Within RPBE//r2SCAN+rVV10, the etch step (*Si)2(*SiF)Si• + IF5(g) → (*Si)2(*SiF)SiF + IF4(g) (the dangling bond taking F from IF5) on Si(100)(2×1)-F, one F atop each dimer atom (A = 1.18 nm² per surface cell) (remark: not checked against measurements) is found to have a binding energy of the reactant on the surface before reaction (negative if bound) of 0.17 eV, a net reaction energy including product desorption, relative to the separated reactants of -1.91 eV, a ΔE from separated reactants to adsorbed products, prior to desorption of -1.32 eV and a desorption energy of the product molecule of -0.59 eV. Within r2SCAN+rVV10, the etch step (*O)SiF3 + HF(g) → *OH + SiF4(g) (HF breaking the last Si-O back bond; once the site has reacted with 2 HF) on amorphous SiO2 with a surface OH concentration of 4.1 × 10¹⁴ cm⁻² (site with one Si atom initially bonded to three F (1.56, 1.57, 1.57 Å) and one O (1.60 Å), 1.45 nm² surface cell) (remark: not checked against measurements; one patch of a glass that a learned potential made; one site of one small amorphous model; the surface is metastable, as it has a lower form) is found to have a binding energy of the reactant on the surface before reaction (negative if bound) of -0.55 eV, a net reaction energy including product desorption, relative to the separated reactants of -0.02 eV, a ΔE_rxn (separated reactants → separated products, most favourable site found) of -0.21 eV and a ΔE from separated reactants to adsorbed products, prior to desorption of -0.43 eV.